{"compound": "Ca2InGaN2", "space_group": "P4mm", "system": "substitutional aluminum impurity at the gallium site, 1 of 4 replaced", "method": "HSE", "near-Fermi-level density of states (DOS, window half-width ≈ 0.4 eV) [states/eV per atom]": 0.089}
{"compound": "Ca4PdAg", "space_group": "P4/mmm", "system": "neutral vacancy on the palladium sublattice, 24-site supercell, all Δμ = 0 relative to the elemental phases", "method": "r²SCAN", "formation energy E_f [eV]": 1.99}
{"compound": "Hf6RhSn2", "space_group": "P-62m", "system": "substitutional scandium impurity at the hafnium site (13-fold site), 1 of 18 replaced", "method": "r²SCAN+rVV10", "ΔE_sub [eV]": -0.20}
{"compound": "Co6Ga5Al", "space_group": "Cmmm", "system": "neutral Co vacancy (next to 1 Al and 7 Ga), 36-atom cell, from the pure elements", "method": "PET-OMat-S (machine-learned potential)", "formation energy E_f [eV]": 0.51}
{"compound": "Ru2Co2NiAl5", "space_group": "Amm2", "system": "(010) surface plane, thickness t = 6.1 Å", "method": "HSE", "near-Fermi-level density of states (DOS, window half-width ≈ 0.2 eV) [states/eV per atom]": 0.302, "spin polarization near the Fermi level [%]": 9.12, "largest single-site spin moment (m_max) [Bohr magnetons]": 1.827}
{"compound": "HfV2O6", "space_group": "C2/m", "system": "substitutional aluminum impurity at the vanadium site, 1 of 6 replaced", "method": "HSE", "unit-cell edge length a [Å]": 10.41, "length of lattice vector b [Å]": 3.361, "unit-cell parameter c [Å]": 7.064, "⟨d_NN⟩ (dopant site, 5-fold coordination) [Å]": 1.909, "relative variation of the volume per atom [%]": 0.175}
{"compound": "Hf5AlPb2", "space_group": "I4/mcm", "method": "PET-MAD-S 1.6 (machine-learned potential)", "remark": "without LO-TO splitting", "top zone-centre optical mode [1/cm]": 333}
{"compound": "Li6NCl3", "space_group": "P-3m1", "method": "LDA", "remark": "doubtful", "CBM effective mass [m0]": 0.46}
{"compound": "Ag2HgSe2", "space_group": "C2/m", "system": "neutral vacancy on the selenium sublattice, 35-site supercell, all Δμ = 0 relative to the elemental phases", "method": "PET-MAD-S 1.6 (machine-learned potential)", "formation energy E_f [eV]": 1.66}
{"compound": "PtPb2", "space_group": "I4/mcm", "system": "(100) surface plane, thickness t = 13.9 Å", "method": "HSE", "calculated energy band gap [eV]": 0.00}
{"compound": "Cr2TiO4", "space_group": "C2/c", "system": "substitutional gallium impurity at the titanium site, 1 of 4 replaced", "method": "GGA-PBEsol", "remark": "doubtful: it relaxed to a cell whose proportions differ from the given one's by over 8%", "calculated HOMO-LUMO energy gap ΔE_HL [eV]": 0.000}
{"compound": "Ir2Si", "space_group": "Pnma", "system": "(001) surface, 11.5 Å film", "method": "HSE", "remark": "doubtful: it includes the strain energy of another functional's geometry", "surface formation energy [J/m²]": 2.35}
{"compound": "KTlTe2", "space_group": "I4/mcm", "method": "LDA", "mean atomic volume [Å^3/atom]": 31.5}
{"compound": "LaScTiIr2", "space_group": "I-4m2", "system": "substitutional lutetium impurity at the scandium site, 1 of 5 replaced", "method": "AM05", "remark": "doubtful: it includes the strain energy of another functional's geometry", "ΔE_sub [eV]": 0.42}
{"compound": "Au3TaSeS3", "space_group": "R3m", "method": "WC", "remark": "doubtful: it includes the strain energy of another functional's geometry", "E_form [eV per atom]": -0.33}
{"compound": "MgRh2", "space_group": "P63/mmc", "system": "(10-10) surface plane, thickness t = 13.2 Å", "method": "rev-vdW-DF2", "near-Fermi-level density of states (DOS, window half-width ≈ 0.2 eV) [states/eV per atom]": 0.883}
{"compound": "Sn6Sb2TeSe3", "space_group": "P-1", "system": "neutral Sn vacancy (next to 3 Sb and 3 Se), 36-atom cell", "method": "GGA-PBEsol", "near-Fermi-level density of states (DOS, window half-width ≈ 0.4 eV) [states/eV per atom]": 0.481}
{"compound": "LaIr2GeSi", "space_group": "I4mm", "system": "(100) surface plane, thickness t = 12.4 Å", "method": "vdW-DF3-opt2", "calculated energy band gap [eV]": 0.00}
{"compound": "Bi2Si3O9", "space_group": "P63/m", "system": "substitutional niobium impurity at the bismuth site, 1 of 4 replaced", "method": "r²SCAN", "unit-cell edge length a [Å]": 6.723, "unit-cell parameter c [Å]": 9.542, "⟨d_NN⟩ (dopant site, 3-fold coordination) [Å]": 2.030, "relative variation of the volume per atom [%]": -3.021}
{"compound": "LaCuO3", "space_group": "R-3c", "system": "substitutional niobium impurity at the lanthanum site, 1 of 8 replaced", "method": "r²SCAN", "near-Fermi-level density of states (DOS, window half-width ≈ 0.4 eV) [states/eV per atom]": 0.274}
{"compound": "Rh2Co3Ni", "space_group": "P3m1", "method": "HSE", "near-Fermi-level density of states (DOS, window half-width ≈ 0.2 eV) [states/eV per atom]": 0.415, "spin polarization near the Fermi level [%]": -27.21, "largest single-site spin moment (m_max) [Bohr magnetons]": 2.223}
{"compound": "WRh3", "space_group": "Pmmn", "system": "(100) surface plane, thickness t = 10.8 Å", "method": "HSE", "near-Fermi-level density of states (DOS, window half-width ≈ 0.2 eV) [states/eV per atom]": 0.749}
{"compound": "Ta5Ru3", "space_group": "P4/mmm", "system": "(110) surface plane, thickness t = 11.2 Å", "method": "r²SCAN+SOC", "electron work function [eV]": 4.51}
{"compound": "TiMoCN", "space_group": "P-3m1", "method": "OFR2", "near-Fermi-level density of states (DOS, window half-width ≈ 0.4 eV) [states/eV per atom]": 0.507}